{"compound": "Hf2PdCu", "space_group": "P4/mmm, #123", "system": "(110) slab, t_film = 9.2 Å", "method": "SCAN+rVV10", "electronic DOS in a window of about ±0.2 eV centered on the Fermi energy [states/eV per atom]": 0.989}
{"compound": "Mg2Sc2Zr", "space_group": "I4/mmm", "method": "r²SCAN", "E_form [eV/atom]": -0.06}